Task: estimate the rev-vdW-DF2 result for ordered W0.5Mo0.5Se2 (P-6m2) (-1% biaxial strain parallel to (0001)).
Answer: average electron effective mass 0.49 m_0

Task: estimate the revPBE+D3(BJ) result for ordered Ge0.25Si0.75O2 (C2/m) (biaxially strained by +1% in the (100) plane, cell otherwise fixed).
Answer: average electron effective mass 0.41 m_0

Task: estimate the GGA-PBEsol result for AlBiSc2O6 (P-6m2).
Answer: average electron effective mass 0.68 m_0

Task: estimate the GGA-PBEsol result for CSiO4 (F-43m).
Answer: average electron effective mass 0.65 m_0

Task: estimate the PW91 result for ordered W0.5Mo0.5O3 (P21) (-2.25% [010] uniaxial strain) (remark: doubtful).
Answer: average electron effective mass 0.57 m_0

Task: estimate the r²SCAN result for TiZr2GeO8 (Cm).
Answer: average electron effective mass 1.59 m_0

Q: What does PBE+D3(BJ) give for HgMg2SeTe2 (P3m1)?
A: The average electron effective mass is 0.09 m_0.

Q: What does SCAN give for 3C-GeC?
A: The average electron effective mass is 0.31 m_0.

Task: estimate the revPBE+D3(BJ) result for BiRbO2 (R-3m).
Answer: average electron effective mass 0.34 m_0

Task: estimate the PBE+D3(BJ) result for Ca2CdSnCl8 (P4mm).
Answer: average electron effective mass 0.45 m_0

Q: What does r²SCAN give for Al2In2S5O (C2) (-2% [100] uniaxial strain)?
A: The average electron effective mass is 0.19 m_0.

Task: estimate the GGA-PBE result for CsRbPtCl6 (F-43m) (at 4 GPa).
Answer: average electron effective mass 0.62 m_0

Task: estimate the GLLB-SC result for Hf3Na2Cl8 (R3m) (remark: doubtful).
Answer: average electron effective mass 3.09 m_0

Q: What does GGA-PBEsol give for Tl3ClBr2 (P-6m2) (+1.2% biaxial strain parallel to (0001))?
A: The average electron effective mass is 0.28 m_0.

Task: estimate the r²SCAN result for matlockite-type BaFI (P4/nmm).
Answer: average electron effective mass 0.48 m_0

Task: estimate the WC result for PbTi2Li4SiO10 (P-4m2).
Answer: average electron effective mass 1.98 m_0